compound	space group	system	method	remark	top zone-centre optical mode [cm^-1]
Ta3Pd	Pm-3n	-	EAM (force field)	without LO-TO splitting	206
Co2PtMn	Pmmm	-	DFT-PBEsol	not the ground state; without LO-TO splitting	245
Cr2ScB6	P6/mmm	-	DFT-PBEsol	without LO-TO splitting	964
Hg3Pb2SSe4	R3m	-	MACE-MPA-0 (machine-learned potential)	without LO-TO splitting	265
AlW6Ta	P4/mmm	-	MACE-MPA-0 (machine-learned potential)	without LO-TO splitting	279
RuIrScB2	I-4m2	-	DFT-HSE06	without LO-TO splitting	543
PbAu	P21/m	-	DFT-PBEsol	without LO-TO splitting	109
AgZrMg	P4/nmm	-	PET-OMat-S (machine-learned potential)	without LO-TO splitting	227
AuZnAs	P63mc	-	DFT-r2SCAN	without LO-TO splitting	234
Ta3TiSi2C6	P3m1	-	MACE-MPA-0 (machine-learned potential)	without LO-TO splitting	598
C6H3F5O3Se	P-1	at 1.5 gigapascals	HSE06+D3(BJ)	without LO-TO splitting	3420
NiTa2TiSi4	Pmm2	-	DFT-r2SCAN	doubtful: it relaxed to a cell whose proportions differ from the given one's by over 8%; without LO-TO splitting	417
C8H4As2	P21/c	-	r²SCAN+D3(BJ)	without LO-TO splitting	3190
KVSe2	P63/mmc	-	SG4	without LO-TO splitting	358
Al6Ba5	P-6m2	-	DFT-HSE06	without LO-TO splitting	311
BiCaSe2Br	C2/m	-	MACE-MPA-0 (machine-learned potential)	without LO-TO splitting	219
PtSeO4	Cmcm	-	DFT (LDA)	without LO-TO splitting	778
ordered Ba0.25Sr0.5Ca0.25MgCd2Co	I4/mmm	-	MACE-MPA-0 (machine-learned potential)	without LO-TO splitting	332
Ba2N6BrF	Pm	-	PET-MAD-S 1.6 (machine-learned potential)	without LO-TO splitting	2149
NbW5Ta6	Immm	-	DFT-PBEsol	without LO-TO splitting	222
ordered BaIn1.5Ga0.5O4	P3	-	DFT-PBEsol	without LO-TO splitting	833
Al3Zn3Zr2	Pmmm	-	PET-MAD-S 1.6 (machine-learned potential)	without LO-TO splitting	334
Ag6AuPtSc4	I4mm	-	DFT-PBEsol	without LO-TO splitting	244
C6H2B2Cl2O4	P-1	at 6 GPa	HSE06+D3	without LO-TO splitting	3330